First-principles data

| compound | space group | system | method | nearest-neighbor Ba–O distance (3 O atoms) [Å] | k_stretch(Ba–O) for the 3 nearest O atoms [eV/Å²] | d(Ba–O) for the 4th nearest O atom [Å] | bond-stretching force constant k between Ba and its 4th closest O atom [eV/Å²] |
|---|---|---|---|---|---|---|---|
| β-Ga2O3 | C2/m | Ba on Ga's site, tetrahedral Ga site, charge -1 | DFT (r2SCAN) | 2.33 | 8.9 | 2.37 | 8.2 |